[DFT (LDA)] (0001) ScInO3 surface (space group No. 148), 9.5-Å-thick slab: ionization energy = 6.75 eV